Simulation summary

At the HSE level, rhombohedral InSbGeTe4 (R3m) (ε_biax = +1% in the (0001) plane) shows a theoretical minimum direct band gap of 0.936 eV. According to optPBE-vdW, monoclinic Sr3P2 (C2/m) has a ΔHf of -1.17 eV/atom. Measurements on Sr3P2 (phase not stated) find a formation enthalpy of -152 kcal/mol (298 K).